| compound | system | theory | remark | result |
|---|---|---|---|---|
| amorphous InGaZnO4 (cooled at 3 K/ps) | O atom (bonded to 1 In and 3 Zn; 2.89 Å from the defect) at an O vacancy holding one H (charge -1; as H on metal; the missing O was bonded to 1 Ga and 3 Zn; nearest metals Zn at 2.0 Å, Ga at 2.0 Å, In at 2.1 Å, Zn at 2.8 Å and Ga at 2.9 Å) | r²SCAN | such values missed their lab check; a learned potential made the glass; metals trap two of the electrons, and in HSE06 such forms are almost never as stable as charge +1 | C_Q(¹⁷O) 1.39 MHz; electric-field-gradient (EFG) asymmetry η 0.58 |
| amorphous In-Ga-Zn oxide (In:Ga:Zn = 10:1:1) | O atom (bonded to 3 In and 1 Zn at 1.95 to 2.30 Å), defect-free, quenched sample 1 | r²SCAN | such values missed their lab check; a learned potential made the glass | C_Q(¹⁷O) 2.21 MHz; electric-field-gradient (EFG) asymmetry η 0.84 |
| amorphous multicomponent oxide with In, Ga and Zn cations in a mole ratio of 5:1:6 | O atom (bonded to 1 In and 3 Zn at 1.92 to 2.47 Å), quenched sample no. 3, free of defects | r2SCAN with semicore states | such values missed their lab check; a learned potential made the glass | C_Q(¹⁷O) 3.68 MHz |
| amorphous multicomponent oxide with In, Ga and Zn cations in a mole ratio of 2:1:1 | O atom (bonded to 1 In and 2 Ga; 3.80 Å from the defect) at interstitial H (charge -1; as a hydroxyl; nearest metals Zn at 2.1 Å, Zn at 2.3 Å, Ga at 2.3 Å, In at 2.7 Å and In at 3.0 Å) | LAK on r2SCAN geometries | such values missed their lab check; a learned potential made the glass; it may ionize in a larger cell; metals trap two of the electrons, and in HSE06 such forms are almost never as stable as charge +1 | C_Q(¹⁷O) 5.48 MHz |
| amorphous multicomponent oxide with In, Ga and Zn cations in a mole ratio of 1:3:6 | O atom (of a hydroxyl; neighbours Ga at 1.85 Å (which has 5 O), Ga at 2.04 Å (5 O); H at 0.982 Å; 0.98 Å from the defect) at interstitial H (charge +1; as a hydroxyl; nearest metals Zn at 2.4 Å, Ga at 2.4 Å, Ga at 2.5 Å, Ga at 2.5 Å and Zn at 2.6 Å) | LAK on r2SCAN geometries | such values missed their lab check; a learned potential made the glass; includes a lasting rearrangement of the glass | C_Q(¹⁷O) 6.46 MHz; electric-field-gradient (EFG) asymmetry η 0.70 |
| amorphous multicomponent oxide with In, Ga and Zn cations in a mole ratio of 5:1:3 | O atom (bonded to 3 In and 1 Zn; 3.43 Å from the defect) at an O vacancy holding one H (charge +1; as H on metal; the missing O was bonded to 1 Ga and 2 Zn; nearest metals Ga at 1.9 Å, Zn at 2.0 Å, Zn at 2.3 Å, In at 3.0 Å and Ga at 3.4 Å) | r²SCAN | such values missed their lab check; a learned potential made the glass | C_Q(¹⁷O) 2.57 MHz; electric-field-gradient (EFG) asymmetry η 0.75 |
| a-InZnO (In:Zn = 1:3) | O atom (bonded to 2 In and 2 Zn; 2.57 Å from the defect) at interstitial H (charge -1; as H on metal; nearest metals In at 2.0 Å, In at 2.1 Å, Zn at 2.4 Å, Zn at 2.6 Å and Zn at 2.7 Å) | r²SCAN | such values missed their lab check; a learned potential made the glass; usually not the lowest form at this charge | C_Q(¹⁷O) 3.60 MHz; electric-field-gradient (EFG) asymmetry η 0.46 |